- fluorinated (111)-oriented bixbyite In$_2$O$_3$ surface with 3.4 × 10¹⁴ bridging F atoms/cm², etch step HBr(g) → Br (on 3 In) + H (on 1 O) (HBr splitting its H-Br bond, starting over In and O), A$_{cell}$ = 1.78 nm²: rev-vdW-DF2//r2SCAN+rVV10 (remark: not checked against measurements) reaction energy (from the separated reactants to the product) -1.78 eV
- MoOCl$_4$* → MoOCl$_3$* + Cl* on Mo(110) with 5.3 × 10¹⁴ Cl atoms/cm² present beforehand, slab cell with a surface area of 1.12 nm²: RPBE//rev-vdW-DF2 (remark: this method puts whole depositions too far uphill; the layer rearranges into a higher form than its reference, and a lower one may exist; it may split as it lands) reaction energy (each species adsorbed separately) -0.35 eV